DFT results

When orthorhombic NH4H2PO2 in Cmme, No. 67 is calculated with r2SCAN+rVV10, the density of states effective mass for electrons is 1.4 m_0, the CB effective density of states at room temperature is 4.3e+19 per cm³, the energy separation between the two lowest conduction bands is 0.62 eV, the hole effective mass is 2.4 m_0, the density of states effective mass of holes is 3.8 m_0 and the valence band effective density of states N_v at room temperature is 1.9e+20 per cm³.

We ran r2SCAN+rVV10 on triclinic C21H14BrNO in P-1, No. 2 and found that its density of states effective mass for electrons is 6.7 m_0, its CB effective density of states at room temperature is 4.3e+20 per cm³, its energy separation between the two lowest conduction bands is 0.18 eV, its hole effective mass is 24 m_0, its density of states effective mass of holes is 12 m_0 and its valence band effective density of states N_v at room temperature is 1.1e+21 per cm³.

We ran r2SCAN on Ta2RhIrGe2 in Pm and found that its density of states effective mass for electrons is 0.66 m_0, its CB effective density of states at room temperature is 1.3e+19 per cm³, its energy separation between the two lowest conduction bands is 0.00 eV, its hole effective mass is 0.84 m_0, its density of states effective mass of holes is 1.8 m_0 and its valence band effective density of states N_v at room temperature is 5.9e+19 per cm³.

We ran r2SCAN+U on orthorhombic KNaMnO2 in Cccm, No. 66 and found that its density of states effective mass for electrons is 0.41 m_0, its CB effective density of states at room temperature is 6.7e+18 per cm³, its splitting between the lowest CB and the next like-spin CB is 2.28 eV, its hole effective mass is 16 m_0, its density of states effective mass of holes is 19 m_0 and its valence band effective density of states N_v at room temperature is 2.1e+21 per cm³.

When BaPdO3 in C2/m is calculated with r2SCAN, the density of states effective mass for electrons is 6.2 m_0, the CB effective density of states at room temperature is 3.9e+20 per cm³, the energy separation between the two lowest conduction bands is 0.01 eV, the hole effective mass is 4.2 m_0, the density of states effective mass of holes is 4.3 m_0 and the valence band effective density of states N_v at room temperature is 2.3e+20 per cm³.

When tetragonal GaSnMoO6 in P4_2nm, No. 102 is calculated with r2SCAN+U, the density of states effective mass for electrons is 3.9 m_0, the CB effective density of states at room temperature is 2e+20 per cm³, the splitting between the lowest CB and the next like-spin CB is 0.33 eV, the hole effective mass is 2.8 m_0, the density of states effective mass of holes is 5.9 m_0 and the valence band effective density of states N_v at room temperature is 3.6e+20 per cm³.

When BiCuS3 in Pnma is calculated with r2SCAN, the density of states effective mass for electrons is 2.4 m_0, the CB effective density of states at room temperature is 9.5e+19 per cm³, the energy separation between the two lowest conduction bands is 0.00 eV, the hole effective mass is 0.21 m_0, the density of states effective mass of holes is 0.22 m_0 and the valence band effective density of states N_v at room temperature is 2.6e+18 per cm³.

We ran r2SCAN+U+rVV10 on monoclinic Cs2Cu2MnCl6 in C2/m, No. 12 and found that its density of states effective mass for electrons is 0.38 m_0, its CB effective density of states at room temperature is 5.8e+18 per cm³, its splitting between the lowest CB and the next like-spin CB is 0.91 eV, its hole effective mass is 3.3 m_0, its density of states effective mass of holes is 4.7 m_0 and its valence band effective density of states N_v at room temperature is 2.5e+20 per cm³.

We ran r2SCAN on trigonal LiHgRhF6 in P-31c, No. 163 and found that its density of states effective mass for electrons is 5.2 m_0, its CB effective density of states at room temperature is 3e+20 per cm³, its energy separation between the two lowest conduction bands is 0.40 eV, its hole effective mass is 9.9 m_0, its density of states effective mass of holes is 17 m_0 and its valence band effective density of states N_v at room temperature is 1.7e+21 per cm³.

We ran r2SCAN+U on AgVF5 in C2/c and found that its density of states effective mass for electrons is 20 m_0, its CB effective density of states at room temperature is 2.2e+21 per cm³, its splitting between the lowest CB and the next like-spin CB is 0.24 eV, its hole effective mass is 5.4 m_0, its density of states effective mass of holes is 10 m_0 and its valence band effective density of states N_v at room temperature is 8.5e+20 per cm³.

When Pr3NbO7 in Cmcm is calculated with r2SCAN, the density of states effective mass for electrons is 7.6 m_0, the CB effective density of states at room temperature is 5.2e+20 per cm³, the energy separation between the two lowest conduction bands is 0.16 eV, the hole effective mass is 1.9 m_0, the density of states effective mass of holes is 2.5 m_0 and the valence band effective density of states N_v at room temperature is 9.7e+19 per cm³.

When monoclinic CsNpSe2F in P2_1/m, No. 11 is calculated with r2SCAN+rVV10, the density of states effective mass for electrons is 20 m_0, the CB effective density of states at room temperature is 2.3e+21 per cm³, the splitting between the lowest CB and the next like-spin CB is 0.05 eV, the hole effective mass is 3.3 m_0, the density of states effective mass of holes is 4.0 m_0 and the valence band effective density of states N_v at room temperature is 2e+20 per cm³.

We ran r2SCAN on Rh2Zr2O7 in Fd-3m and found that its density of states effective mass for electrons is 1.5 m_0, its CB effective density of states at room temperature is 4.5e+19 per cm³, its energy separation between the two lowest conduction bands is 0.00 eV, its hole effective mass is 3.6 m_0, its density of states effective mass of holes is 9.1 m_0 and its valence band effective density of states N_v at room temperature is 6.9e+20 per cm³.

We ran r2SCAN on rhombohedral YRhF6 in R-3, No. 148 and found that its density of states effective mass for electrons is 10 m_0, its CB effective density of states at room temperature is 8.1e+20 per cm³, its energy separation between the two lowest conduction bands is 0.00 eV, its hole effective mass is 18 m_0, its density of states effective mass of holes is 36 m_0 and its valence band effective density of states N_v at room temperature is 5.5e+21 per cm³.

We ran r2SCAN+U on monoclinic Li4MnW3O12 in P2, No. 3 and found that its density of states effective mass for electrons is 2.4 m_0, its CB effective density of states at room temperature is 9.5e+19 per cm³, its splitting between the lowest CB and the next like-spin CB is 0.08 eV, its hole effective mass is 7.7 m_0, its density of states effective mass of holes is 6.2 m_0 and its valence band effective density of states N_v at room temperature is 3.9e+20 per cm³.

When orthorhombic Ba5Sn2P6 in Pbam, No. 55 is calculated with r2SCAN+rVV10, the density of states effective mass for electrons is 0.27 m_0, the CB effective density of states at room temperature is 3.5e+18 per cm³, the energy separation between the two lowest conduction bands is 0.27 eV, the hole effective mass is 0.69 m_0, the density of states effective mass of holes is 2.1 m_0 and the valence band effective density of states N_v at room temperature is 7.6e+19 per cm³.

We ran r2SCAN+rVV10 on rhombohedral Rb3La3HfS8 in R-3m, No. 166 and found that its density of states effective mass for electrons is 0.77 m_0, its CB effective density of states at room temperature is 1.7e+19 per cm³, its energy separation between the two lowest conduction bands is 0.41 eV, its hole effective mass is 1.8 m_0, its density of states effective mass of holes is 3.5 m_0 and its valence band effective density of states N_v at room temperature is 1.7e+20 per cm³.

When triclinic Cr2S3 in P-1, No. 2 is calculated with r2SCAN, the density of states effective mass for electrons is 3.4 m_0, the CB effective density of states at room temperature is 1.6e+20 per cm³, the splitting between the lowest CB and the next like-spin CB is 0.25 eV, the hole effective mass is 1.7 m_0, the density of states effective mass of holes is 3.9 m_0 and the valence band effective density of states N_v at room temperature is 1.9e+20 per cm³.

When orthorhombic K3AlSb2 in Ibam, No. 72 is calculated with r2SCAN+rVV10, the density of states effective mass for electrons is 0.85 m_0, the CB effective density of states at room temperature is 2e+19 per cm³, the energy separation between the two lowest conduction bands is 0.54 eV, the hole effective mass is 1.4 m_0, the density of states effective mass of holes is 2.2 m_0 and the valence band effective density of states N_v at room temperature is 8.3e+19 per cm³.

We ran r2SCAN on monoclinic Sr2YRuO6 in P2_1/c, No. 14 and found that its density of states effective mass for electrons is 2.0 m_0, its CB effective density of states at room temperature is 6.9e+19 per cm³, its splitting between the lowest CB and the next like-spin CB is 0.35 eV, its hole effective mass is 3.4 m_0, its density of states effective mass of holes is 4.8 m_0 and its valence band effective density of states N_v at room temperature is 2.6e+20 per cm³.

When Re3Se4Br in P21/c is calculated with r2SCAN, the density of states effective mass for electrons is 5.5 m_0, the CB effective density of states at room temperature is 3.2e+20 per cm³, the energy separation between the two lowest conduction bands is 0.00 eV, the hole effective mass is 3.4 m_0, the density of states effective mass of holes is 7.6 m_0 and the valence band effective density of states N_v at room temperature is 5.3e+20 per cm³.

When monoclinic RbKAs2O6 in C2/c, No. 15 is calculated with r2SCAN, the density of states effective mass for electrons is 0.57 m_0, the CB effective density of states at room temperature is 1.1e+19 per cm³, the energy separation between the two lowest conduction bands is 0.96 eV, the hole effective mass is 9.0 m_0, the density of states effective mass of holes is 9.5 m_0 and the valence band effective density of states N_v at room temperature is 7.4e+20 per cm³.

When tetragonal AcSbOSe2 in P4/nmm, No. 129 is calculated with r2SCAN+rVV10, the density of states effective mass for electrons is 0.72 m_0, the CB effective density of states at room temperature is 1.5e+19 per cm³, the energy separation between the two lowest conduction bands is 0.00 eV, the hole effective mass is 0.056 m_0, the density of states effective mass of holes is 0.45 m_0 and the valence band effective density of states N_v at room temperature is 7.5e+18 per cm³.

When orthorhombic C2H5N3O4S2 in P2_12_12_1, No. 19 is calculated with r2SCAN+rVV10, the density of states effective mass for electrons is 13 m_0, the CB effective density of states at room temperature is 1.2e+21 per cm³, the energy separation between the two lowest conduction bands is 0.00 eV, the hole effective mass is 9.5 m_0, the density of states effective mass of holes is 11 m_0 and the valence band effective density of states N_v at room temperature is 8.9e+20 per cm³.